Computed values

formula	system	method	remark	result
clean (111) facet of Cu	isopropoxodimethylaluminium adsorbed on a full inhibitor layer of butanethiol (bound by BuSH → C4H9S* + ½ H2; 6.1 per nm²), less one molecule per cell,, supercell area of 1.48 nm²	transition-state theory on rev-vdW-DF2//r2SCAN+rVV10	not checked against measurements; the inhibitors move aside, over an unknown barrier; with estimated vibrations	log10 of the rate constant of molecular desorption in s⁻¹ (150 °C) 11.8
O-terminated TiN(111) with 1 ML O on the sites of the next N layer and H on 1/3 of the O atoms	H2 adsorbed, supercell area of 0.93 nm²	transition-state theory on rev-vdW-DF2//r2SCAN+rVV10	not checked against measurements	log10 of the rate constant of molecular desorption in s⁻¹ (150 °C) 12.8; log10 of the rate constant of molecular desorption in s⁻¹ (250 °C) 12.8; log10 of the rate constant of molecular desorption in s⁻¹ (350 °C) 12.8; log10 of the rate constant of molecular desorption in s⁻¹ (450 °C) 12.7
amorphous SiO2 with 4.1 OH per nm²	MoO2Cl2 adsorbed on a full inhibitor layer of (dimethylamino)trimethylsilane (bound by SiMe3(NMe2) + H* → SiC3H9* + C2H7N; 2.8 per nm²), less one molecule per cell,, 1.45 nm² cell	transition-state theory on optB88-vdW//r2SCAN+rVV10	not checked against measurements; one patch of a glass that a learned potential made; the slab has a lower form; with estimated vibrations	log10 of the rate constant of molecular desorption in s⁻¹ (250 °C) 12.1
a-Al2O3 with a surface OH coverage of 7.2 per nm²	MoO2Cl2 adsorbed on a full inhibitor layer of dichlorodimethylsilane (bound by SiMe2Cl2 + H* → SiC2H6Cl* + HCl; 3.6 per nm²), supercell area of 1.11 nm²	transition-state theory on HSE06-D3(BJ)//r2SCAN+rVV10	not checked against measurements; one patch of a glass that a learned potential made; the slab has a lower form; with estimated vibrations	log10 of the rate constant of molecular desorption in s⁻¹ (250 °C) 12.6